Calculated properties

Q: What does HSE give for MgZn2GaN3 (No. 160)?
A: The computed smallest direct gap is 1.28 eV.

Task: estimate the r2SCAN+rVV10 result for FeP3N6 (No. 33).
Answer: computed smallest direct gap 0.83 eV

Q: What does HSE give for MgMn2Te3 (No. 119)?
A: The computed smallest direct gap is 3.13 eV and the computed band gap with SOC is 2.87 eV.

Q: What does PBE0 give for SrSiF6 (R-3m)?
A: The computed smallest direct gap is 10.71 eV and the ρ is 4.00 g/cc.

Q: What does HSE give for Li2FeO3 (No. 12)?
A: The computed smallest direct gap is 2.64 eV, the ρ is 3.81 g/cc and the E_compound − E_competing phases is 15 meV per atom.

Task: estimate the r2SCAN+rVV10 result for AuRhGe2S6 (P21/c).
Answer: computed smallest direct gap 1.28 eV

Q: What does HSE give for CaZn3O4 (No. 8)?
A: The computed smallest direct gap is 3.03 eV.

Task: estimate the HSE result for Y5Mo2O12 (C2/m).
Answer: computed smallest direct gap 1.37 eV

Q: What does HSE give for SnSiSe3 (No. 72)?
A: The computed smallest direct gap is 0.57 eV and the computed band gap with SOC is 0.36 eV.

Q: What does HSE give for KSbO2 (No. 15)?
A: The computed smallest direct gap is 2.83 eV.

Task: estimate the HSE result for La3CuS5 (No. 193).
Answer: computed smallest direct gap 1.60 eV and computed band gap with SOC 1.59 eV

Q: What does r2SCAN+rVV10 give for PtVSbS6 (No. 2)?
A: The computed smallest direct gap is 0.25 eV.

Q: What does HSE give for YScAl2O6 (No. 15)?
A: The computed smallest direct gap is 6.77 eV.

Task: estimate the r²SCAN result for GaNbWO6 (No. 4).
Answer: computed smallest direct gap 0.98 eV

Task: estimate the HSE result for Hf2O3(CO3) (No. 150).
Answer: computed smallest direct gap 6.31 eV

Q: What does HSE give for tetragonal arsenic pentoxide?
A: The computed smallest direct gap is 3.66 eV and the computed band gap with SOC is 3.66 eV.